DFT results

Task: estimate the SCAN result for a neutral Ta vacancy in MgTaIr2 in P4/mmm (32-atom cell, from the pure elements) (remark: doubtful: it includes the strain energy of another functional's geometry).
Answer: formation energy 2.7 eV

Task: estimate the MACE-MPA-0 (machine-learned potential) result for the (001) surface of magnesium ruthenium oxide MgRuO4 in P2/c (film thickness 12.6 Å).
Answer: surface energy 0.7 J/m²

Task: estimate the HSE06 result for Sb substituting for S (site 3 of 5) in Zn7S5Te2 in P1 (1 in 10) (remark: doubtful: it includes the strain energy of another functional's geometry).
Answer: substitution energy 3.1 eV

Q: What does r2SCAN+D3(BJ) give for SbP3S6 in Pmc21?
A: The formation energy is -0.1 eV per atom.

Task: estimate the r2SCAN result for the (10-11) surface of Co4Pd in P-3m1 (8.8 Å film).
Answer: work function 4.6 eV

Task: estimate the vdW-DF2 result for the cesium gold bromide Cs3Au2Br in P4/mmm.
Answer: mean electron effective mass 0.33 electron masses

Task: estimate the PET-OMat-S (machine-learned potential) result for a neutral C vacancy (site 2 of 2) in Sc3TaNb2C6 in C2/m (36-atom cell, from the pure elements).
Answer: formation energy 0.5 eV

Task: estimate the HSE06 result for the intermetallic Rh5Ni4 (001) surface in I4/mmm (film thickness 3.6 Å) (remark: doubtful).
Answer: density of states within about 0.2 eV of the Fermi level 0.291 states/eV per atom

Experiment gives undoped WO3 (phase not stated) a band gap of 2.6 eV (direct).
Task: estimate the HSE06 result for Cu substituting for W in WO3 in Pm-3m (6.25% Cu).
Answer: calculated widest gap near the Fermi level 1.104 eV, calculated gap between filled and empty levels 0.319 eV and largest spin moment on one atom 1.182 μB

Task: estimate the PBEsol result for the point defect Nb_La^0 in barium lanthanum niobium oxide Ba2LaNbO6 in P21/c (40-atom supercell) (remark: doubtful: the moment doesn't fit the electron count, so bands are partly filled on this k-mesh).
Answer: calculated widest gap near the Fermi level 2.480 eV and calculated gap between filled and empty levels 0.000 eV

Q: What does v2-sregTM give for intermetallic PdHg in P213?
A: The density of states within about 0.2 eV of the Fermi level is 0.416 states/eV per atom.

Task: estimate the PBEsol result for FeCo2Ni2 in R3m (remark: without LO-TO splitting).
Answer: highest zone-center phonon frequency 291 cm⁻¹

Experimentally, MgSnO3 (phase not stated) has an optical gap of 3.38 eV (film, direct allowed, spray-deposited from 1:1 Mg:Sn solution, annealed at 500 C, Tauc plot).
Q: What does CAM-B3LYP give for ilmenite MgSnO3?
A: The calculated band gap is 7.7 eV.

Q: What does HISS give for the point defect Ti_Ta in intermetallic TaPt2Ni in Pmmn (on 1 of 8 sublattice sites)?
A: The density of states within about 0.4 eV of the Fermi level is 0.350 states/eV per atom.

Task: estimate the PBEsol result for the intermetallic Ag7Cu (110) surface in P4/mmm (film thickness 4.0 Å).
Answer: calculated band gap 0.0 eV

Q: What does r2SCAN+D3(BJ) give for a neutral Cs vacancy in Cs2SnHgBr6 in Fm-3m (40-atom cell, from the pure elements) (remark: doubtful)?
A: The formation energy is 4.0 eV.

Task: estimate the PBEsol result for SnGe3S2TeSe in Cm.
Answer: volume 23 Å³ per atom

Q: What does HSE06 give for the tantalum vanadium oxide Ta2VO6 in C2/m?
A: The shortest distance between two atoms is 1.814 Å.

Q: What does PBEsol+DMFT give for the intermetallic MnAgAl2 (110) surface in P4/mmm (film thickness 5.9 Å)?
A: The largest lasting moment of a d shell in the paramagnet is 3.290 μB and the largest instantaneous moment of a d shell is 3.472 μB.

Q: What does HSE12s give for MnSe2O5 in C2/c?
A: The calculated widest gap near the Fermi level is 4.196 eV, the calculated gap between filled and empty levels is 4.196 eV and the largest spin moment on one atom is 4.502 μB.

Q: What does r2SCAN+D3(BJ) give for the In3Ga2As3Sb2 (010) surface in Imm2 (film thickness 6.5 Å) (remark: doubtful)?
A: The work function is 4.6 eV.

Task: estimate the MS1 result for the (001) surface of palladium gallium germanide Pd8GaGe2 in Immm (film thickness 5.8 Å).
Answer: density of states within about 0.2 eV of the Fermi level 0.582 states/eV per atom

Q: What does PET-OMat-S (machine-learned potential) give for Ag2Sb2Se5S in Cm?
A: The formation energy is -0.1 eV per atom.

Task: estimate the r2SCAN result for Ge substituting for Si (site 1 of 3) in Sr4GaSi3 in Pmm2 (1 in 12).
Answer: lattice constant a 4.159 Å, lattice constant b 4.787 Å, lattice constant c 11.51 Å, mean distance from the doped site to its 2 nearest neighbours 2.587 Å and change in volume per atom 0.238 %